Compound & Space group & Theory & Result \\
\hline
Ga$_{3}$Ni$_{2}$Ba$_{2}$ & C2/m & DFT-r2SCAN & Ga 4p orbital occupancy per atom 2.6; mean energy of the filled gallium 4p states measured from the Fermi level -2.75 eV \\
Mn$_{2}$Ba$_{2}$OSe$_{2}$F$_{2}$ & I4/mmm & DFT-r2SCAN & Se 4p orbital occupancy per atom 5.2; normalized first moment of the occupied Se 4p projected density of states about the VBM -2.78 eV; F 2p orbital occupancy per atom 5.7; normalized first moment of the occupied F 2p projected density of states about the VBM -5.43 eV \\
C$_{10}$H$_{8}$N$_{2}$O$_{2}$ & Pc & r2SCAN+rVV10 & C 2p orbital occupancy per atom 2.7; normalized first moment of the occupied C 2p projected density of states about the VBM -4.94 eV; H 1s orbital occupancy per atom 0.7; normalized first moment of the occupied H 1s projected density of states about the VBM -6.35 eV; O 2p orbital occupancy per atom 4.7; normalized first moment of the occupied O 2p projected density of states about the VBM -3.69 eV \\
Pt$_{2}$Rh$_{5}$Ni$_{5}$ & C2/m & DFT-r2SCAN & Ni 3d orbital occupancy per atom 8.7; mean energy of the filled nickel 3d states measured from the Fermi level -2.17 eV; Rh 4d orbital occupancy per atom 8.3; mean energy of the filled rhodium 4d states measured from the Fermi level -2.97 eV; Pt 5d orbital occupancy per atom 8.9; mean energy of the filled platinum 5d states measured from the Fermi level -3.79 eV \\